Computed values

LuZnPO (R3̄m) was studied in optB86b-vdW, where its calculated band gap equals 1.0 eV.

NaBaTa₂O₆ (P4/mmm) was studied in DFT (PBEsol), where its lowest optical phonon at the zone centre (negative if imaginary) equals 59.68 cm⁻¹, its resistivity from phonons at 300 K (in the basal plane) equals 12.84 μΩ cm, its resistivity from phonons at 300 K (along c) equals 11.95 μΩ cm, its electron-phonon coupling constant λ equals 0.183 and its electrons' mean free path at 300 K equals 17.83 nm.